First-principles data

Task: estimate the SCAN+rVV10 result for MnFe$_3$Co(100) (Imm2, orthorhombic) (6.0 Å thick) (remark: doubtful: it includes the strain energy of another functional's geometry).
Answer: γ$_{surf}$ 2.2 J/m^2

Task: estimate the HSE06 result for the (11-20) surface of HfTa3C2As2 (P3m1) (5.0 Å film) (remark: doubtful: it includes the strain energy of another functional's geometry).
Answer: γ$_{surf}$ 2.5 J/m^2

Q: What does LDA give for the (010) surface of RbKC2 (Pnma) (8.6 Å film) (remark: doubtful: it includes the strain energy of another functional's geometry)?
A: The γ$_{surf}$ is 0.3 J/m^2.

Task: estimate the MACE-MPA-0 (machine-learned potential) result for the (110) surface of CoNi2Sn4 (C2/m) (11.3 Å film).
Answer: γ$_{surf}$ 1.1 J/m^2